Computed values

Compound, Space group, Case, Functional, Remark, Substitution energy [eV]
Ga4Al3BN4As4, "P3m1, trigonal", "Sb_{As} defect (next to 3 Al and 1 Ga), 1 in 8", revPBE, doubtful: it includes the strain energy of another functional's geometry, 1.68
Th3Al2, "P4/mbm, tetragonal", "Sr_{Th} defect (14-fold site), 1 in 18", r2SCAN+SOC, doubtful: it includes the strain energy of another functional's geometry, 0.78
sinoite (Si2N2O), -, "B_{Si} defect, 1 in 12", PET-OMat-S+D3(BJ) (machine-learned potential), -, 2.04
Sn5Ge3Si2, Cm, "Al substituting for Sn (next to 4 Sn), 1 in 15", r2SCAN, -, -0.02